Calculated properties

1. SrCaAg in I4mm, neutral Ca vacancy, 27-atom cell: r2SCAN density of states N(E) averaged over approximately E$_F$ ± 0.4 eV 0.836 states/eV per atom
2. CaMg2Pt in Pnma, neutral Ca vacancy, 32-atom cell: mBEEF density of states N(E) averaged over approximately E$_F$ ± 0.4 eV 0.466 states/eV per atom
3. HfSnS3Te in P3m1, Se substituting for S (site 2 of 3), 1 in 12: PBEsol (remark: doubtful) density of states N(E) averaged over approximately E$_F$ ± 0.4 eV 0.278 states/eV per atom
4. V11Ru in Immm: HSE06 density of states N(E) averaged over approximately E$_F$ ± 0.4 eV 1.029 states/eV per atom
5. InSn$_3$ in I4/mmm: HSE03 density of states N(E) averaged over approximately E$_F$ ± 0.4 eV 0.486 states/eV per atom
6. Sc$_2$CoGa in Fm$\bar{3}$m: LDA (VWN) (remark: not the ground state) density of states N(E) averaged over approximately E$_F$ ± 0.4 eV 0.726 states/eV per atom, largest on-site spin moment 0.000 Bohr magnetons
7. TiCoAl$_4$ in Amm2, neutral carbon interstitial (C$_\text{i}$), 36 atoms/cell: vdW-DF2 density of states N(E) averaged over approximately E$_F$ ± 0.4 eV 0.542 states/eV per atom
8. delta-WN, zinc substitutional on tungsten (Zn$_\text{W}$), 1 of 18 replaced: HSE06 density of states N(E) averaged over approximately E$_F$ ± 0.4 eV 0.359 states/eV per atom